Calculated properties

amorphous indium gallium zinc oxide with an atomic ratio of In:Ga:Zn = 4:1:1, O atom (neighbours Ga at 1.94 Å (which has 5 O), Zn at 2.05 Å (4 O), In at 2.21 Å (5 O), In at 2.23 Å (6 O); 2.57 Å from the defect) at an O vacancy (charge +2; the missing O was bonded to 3 In and 1 Zn; nearest metals Zn at 2.1 Å, In at 2.4 Å, In at 2.7 Å, In at 2.8 Å and Ga at 3.2 Å) by r²SCAN ΔSCF (remark: not checked against measurements; a learned potential made the glass; includes a lasting rearrangement of the glass; without the cell's charged background, about 0.2 eV higher per unit of positive charge) → ΔEB(O 1s) with respect to the pristine-film O average 0.71 eV
amorphous Si3N4 with 4.3×10¹⁴ cm⁻² NH2 and 4.3×10¹⁴ cm⁻² NH, HfCl4 adsorbed on a full inhibitor layer of butanal (bound by butanal → C4H8O*; 0.9 per nm²), supercell area of 1.16 nm² by transition-state theory on r²SCAN+rVV10 (remark: not checked against measurements; one patch of a glass that a learned potential made; the slab has a lower form; with estimated vibrations) → Ea(molecular desorption, 250 °C) in the Arrhenius rate law 1.92 eV, log10(ν_des / s⁻¹) for desorption of the intact molecule at 250 °C 18.8, log10[k_des,mol (s⁻¹)] at 150 °C -4.1, log10[k_des,mol (s⁻¹)] at 250 °C 0.3, log10[k_des,mol (s⁻¹)] at 350 °C 3.3
elementary step CCCCC* → CCCC* + C* on IrAl(110) with mixed Al/Ir termination by harmonic transition-state theory on optB88-vdW//rev-vdW-DF2 (remark: the same calculation in rev-vdW-DF2 missed its lab check on barriers) → lg(k_fwd/s⁻¹) at 200 °C -8.5, lg(k_fwd/s⁻¹) at 300 °C -4.8, lg(k_fwd/s⁻¹) at 400 °C -2.2, 300 °C reverse rate constant per site at unit coverages, log10(k/s⁻¹) -0.3
3C-SiC:As (F-43m, [As] = 3.0×10²¹ cm⁻³, 6.25% of Si sites), periodic charge-neutral doping, pristine r2SCAN lattice constants, SOC not included by LAK on r²SCAN geometries (remark: not checked against measurements) → EF − E_CBM of the pure host at equal electron concentration with a homogeneous compensating background charge 0.952 eV
alpha-quartz SiO2, O-site P, N↑ − N↓ equivalent to 1 μB at q = +4 and 0 μB at q = +3, higher-lying local minimum at q = +4 by DFT (r2SCAN) (remark: it has rearranged away from the named sites; one charge is never the lowest (negative U); an unsure charge correction; one vibration describes it poorly; one charge would lose its carrier to a band; such barriers missed their lab check, and real ones can be far lower) → classical hole capture barrier at charge +3 from the configuration coordinate diagram 1.79 eV
180° domain wall on the (10-10) plane in wurtzite Al0.750Yb0.250N, zigzag IDB* wall, 1 random configuration, cell size 216 sites by LDA on r²SCAN+rVV10 geometries (remark: not checked against measurements) → domain wall energy 140 mJ/m², average Peierls-type barrier for one-step motion of a flat domain wall 388 mJ/m²
gaseous VS⁻, triplet, anion of: vanadium monosulfide by PBE0-D3(BJ)//ωB97X-D3(BJ) (remark: a ground state's spin is unsure) → ΔEel(triplet → quintet) -0.02 eV
Si2H6 adsorbate on Mo(321) by RPBE//rev-vdW-DF2 (remark: the same calculation in rev-vdW-DF2 missed its lab check on binding energies; some starts fell apart, so it may be short-lived) → adsorption free energy in the harmonic approximation at 200 °C and 10 Pa -0.70 eV, adsorption free energy in the harmonic approximation at 300 °C and 10 Pa -0.44 eV, adsorption free energy in the harmonic approximation at 400 °C and 10 Pa -0.19 eV